With DD-RSH-CAM, we obtain for As on Sc's site in ScAl7N8 in Cm (an ordered alloy) a highest stable charge state of 2 e and a lowest stable charge state q of -2 e.